Simulation summary

amorphous SiO2 network, reaction Si-O + NH3 → Si-NH2 + H-O of one molecule with one Si-O bond, at one 1.65 Å bond picked for a low transition state and for a low product, with the attacked Si bonded to 4 O, and the leaving O to 2 Si at an angle of 157° to the bond
functional: r²SCAN+rVV10
remark: barely checked against measurements; a learned potential made the glass; probably about 0.2 eV too low, to judge by coupled cluster on molecules
saddle-point energy (isolated molecule + pristine glass taken as zero): 0.21 eV
activation energy relative to the molecule's lowest-energy state next to the bond: 0.53 eV